Calculated properties

3C-SiC, carbon-oxygen pair (C_Si–O_C), 3C polytype, charge +1, spin 1/2, about C3v symmetry, nucleus: C with 4 Si at 1.88 to 1.89 Å, 5.13 Å from the atom with the most spin
functional: hybrid DFT (HSE06)
A(¹³C) principal value (smallest in magnitude): 7.67 MHz
principal ¹³C hyperfine coupling constant of intermediate magnitude: 7.67 MHz
¹³C hyperfine principal value Azz (largest in magnitude): 8.07 MHz
part of the ¹³C hyperfine constant a_iso due to core-electron spin polarization: 0.12 MHz

diamond (C), boron-germanium pair (B_C–Ge_C), charge 0, spin 1/2, about C3v symmetry, nucleus: C with 3 C at 1.51 to 1.52 Å and 1 Ge at 1.78 Å, 2.97 Å from the atom with the most spin, mean of 3 alike
functional: hybrid DFT (HSE06)
A(¹³C) principal value (smallest in magnitude): 0.58 MHz
principal ¹³C hyperfine coupling constant of intermediate magnitude: 0.65 MHz
¹³C hyperfine principal value Azz (largest in magnitude): 12.5 MHz
part of the ¹³C hyperfine constant a_iso due to core-electron spin polarization: -3.73 MHz